Formula & System & Theory & Remark & Change in spin moment of the ferromagnetic slab upon adsorption [μB per molecule] \\
\hline
bare Ni(111) & ordered monolayer of the amine C8H19N (R-NH2 → RNH2*, R = octyl), 3.85 molecules per nm², 1 per cell & BEEF-vdW on rev-vdW-DF2 geometries & not checked against measurements; uncertain by about 0.2 μB & -0.2 \\